{"formula": "La3Mn4AmO12", "sg": "Pm", "xc": "r2SCAN+U", "atomic volume [A^3/atom]": 12.1}
{"formula": "monoclinic Y4Sb2PS", "sg": "No. 10", "xc": "r2SCAN+rVV10", "mean atoms-in-molecules (AIM) charge on Y [e]": 1.76, "mean atoms-in-molecules (AIM) charge on Sb [e]": -1.74, "mean atoms-in-molecules (AIM) charge on P [e]": -1.99, "mean atoms-in-molecules (AIM) charge on S [e]": -1.59}
{"formula": "NiSe2Br", "sg": "C2/m", "xc": "r2SCAN+rVV10", "mean imaginary part of the interband dielectric function from 800 to 2500 nm": 16}
{"formula": "(NH4)2Co(SO4)2·6H2O", "sg": "P21/c", "xc": "r2SCAN+U+rVV10", "minimum H–O interatomic distance [Å]": 0.98, "minimum N–H interatomic distance [Å]": 1.02, "minimum S–O interatomic distance [Å]": 1.47, "minimum Co–O interatomic distance [Å]": 2.08}
{"formula": "monoclinic Er2Te4O11", "sg": "No. 15", "xc": "r2SCAN shifted to the HSE06 gap", "remark": "4f levels left out", "photon energy hν at the 1 per micron onset of direct absorption [eV]": 4.72, "calculated optical absorption onset relative to Eg [eV]": 0.10, "photon energy hν at the 10 per micron onset of direct absorption [eV]": 4.84, "direct absorption coefficient at 589 nm [per μm]": 0.00, "ideal solar conversion efficiency of a 0.5 micron thick PV cell without phonon-assisted absorption [%]": 0.0}
{"formula": "monoclinic BaSnO2", "sg": "No. 14", "xc": "DFT (r2SCAN)", "me* (DOS) [m0]": 0.80, "effective density of states for electrons at room temperature [cm⁻³]": 1.8e+19, "E_CB2 − E_CB1 [eV]": 0.57, "hole effective mass mh* [m0]": 0.90, "density of states effective mass of holes [m0]": 1.7, "effective density of states in the valence band at room temperature [cm⁻³]": 5.8e+19}
{"formula": "tetragonal ScPdIn5", "sg": "No. 123", "xc": "DFT (r2SCAN)", "enthalpy of formation [eV/atom]": -0.43}
{"formula": "tetragonal YTiTaIr2", "sg": "No. 119", "xc": "DFT (r2SCAN)", "density of states at the Fermi level [per eV per atom]": 0.66}